First-principles data

Q: What does r2SCAN give for Ni2AlSi3 [P-4m2]?
A: The net magnetization is 0.0 μB per atom.

Q: What does r2SCAN give for tetragonal V8Rh [I4/mmm] (remark: the magnetic order is undecided)?
A: The net magnetization is 0.0 μB per atom.

Task: estimate the HSE06 result for orthorhombic TiSn7O16 [Immm].
Answer: net magnetization 0.0 μB per atom

Q: What does r²SCAN+U give for tetragonal CrGeO4 [I4_1md]?
A: The net magnetization is 0.3 μB per atom.

Q: What does r2SCAN give for tetragonal ScMgSn [I4/mmm]?
A: The net magnetization is 0.0 μB per atom.

Task: estimate the r2SCAN result for Zn2SnGeSb4 [I-4].
Answer: net magnetization 0.0 μB per atom

Task: estimate the r2SCAN result for orthorhombic InAlN2 [Pmc2_1].
Answer: net magnetization 0.0 μB per atom

Q: What does r²SCAN+rVV10 give for monoclinic Dy3SbO3 [C2/m] (remark: 4f moments left out)?
A: The net magnetization is 0.0 μB per atom.